r²SCAN gives Ar bound to a monovacancy in Ti (space group P63/mmc, no. 194) (1 bar Ar, equilibrium vacancies, compound phases excluded) (remark: not checked against measurements) a log10 of the argon solubility (atoms per host atom) at 100 °C of -85.0, a log10 of the argon solubility (atoms per host atom) at 400 °C of -49.4 and a log10 of the argon solubility (atoms per host atom) at 800 °C of -32.8.